First-principles data

C (space group Fd-3m), Se on C's site, net spin 1 μB at charge -1 and 0 μB at charge -2, in a metastable form at charge -1; DFT-HSE06; mass-weighted displacement ΔQ between the charge states (-1/-2): 1.93 amu^½ Å; largest displacement of an atom between the charge states (-1/-2): 0.29 Å
O transport along the Σ7 symmetric tilt grain boundary of fcc Au (boundary plane (321), tilt axis [-111]); RPBE (remark: the same calculation in r2SCAN missed its lab check); segregation energy from its most stable site in bulk Au (negative if bound): -0.32 eV